compound	symmetry	functional	remark	mixing energy relative to Ac₂O₂Se and Lu₂O₂Se in the P-3m1 structure [meV per atom]
AcLuO₂Se	C2/m	SG4	doubtful: it includes the strain energy of another functional's geometry	58.62